Calculated properties

Calculations on Al₈SiCN₄S₂ (space group Amm2, no. 38) with DFT (r2SCAN) yield a mean density of states in a window of roughly ±0.4 eV centred on EF of 0.101 states/eV per atom.

With MS-PBEl, we obtain for PbCd4S3Te2 (space group I4/mmm) a mean density of states in a window of roughly ±0.2 eV centred on EF of 0.165 states/eV per atom.

With DFT (PBEsol), we obtain for ordered Si₀.₇₅Ge₀.₂₅C (space group Amm2, no. 38) a theoretical E_gap of 1.8 eV.

Calculations on CuTa2O6 (space group Cmmm) with DFT (r2SCAN) yield an E_f of -2.5 eV atom⁻¹.

Calculations on Co₄NiGe₂ (space group R3̄m, no. 166) (+0.75% (0001) biaxial strain) with DFT (PBEsol) yield a mean density of states in a window of roughly ±0.2 eV centred on EF of 1.048 states/eV per atom, a spin polarisation near the Fermi level of -31.71 %, a maximum site-projected spin moment of 0.596 μ_B, an elastic strain energy of 1.769 meV/atom and a ⟨σ∥⟩ (tension positive) of 3.159 GPa.

With DFT (r2SCAN), we obtain for Ta₅ZrB₆ (space group C2/m, no. 12) (+2% biaxial strain in (001), no Poisson relaxation) a nearest-neighbor distance averaged over all atoms of 2.310 Å, a distance from tantalum to the closest atom in its first coordination shell of 2.276 Å and a d_max from Ta to its first coordination shell of 2.365 Å.

Calculations on Fe2CoPt3 (space group Cmmm) with DFT (r2SCAN) yield a d_max from Pt to its first coordination shell of 2.716 Å.

Calculations on Ga₄GeSb₂Te (space group Cm, no. 8) with optB88-vdW (remark: doubtful: it includes the strain energy of another functional's geometry) yield an E_f of -0.1 eV atom⁻¹.